DFT results

* Ba3NiO4 in Pbam, #55: HSE06 hybrid DFT calculated smallest valence-to-conduction band separation at the same k-point 1.79 eV, calculated E_g (with SOC) 1.70 eV
* AgCuHgSnS4 in I-4: HSE06 hybrid DFT calculated smallest valence-to-conduction band separation at the same k-point 0.76 eV
* Gd3ScO6 in R-3: HSE06 hybrid DFT calculated smallest valence-to-conduction band separation at the same k-point 5.94 eV
* SnSiC2 in Pna21: HSE06 hybrid DFT calculated smallest valence-to-conduction band separation at the same k-point 3.26 eV
* Pb2MgWO6 in Fm-3m: HSE06 hybrid DFT calculated smallest valence-to-conduction band separation at the same k-point 3.83 eV
* Bi4CdSe7 in C2/m, #12: HSE06 hybrid DFT calculated smallest valence-to-conduction band separation at the same k-point 1.27 eV
* Ba5As3 in P63/mcm: r2SCAN meta-GGA calculated smallest valence-to-conduction band separation at the same k-point 0.53 eV
* scheelite-type SrMoO4: HSE06 hybrid DFT calculated smallest valence-to-conduction band separation at the same k-point 5.24 eV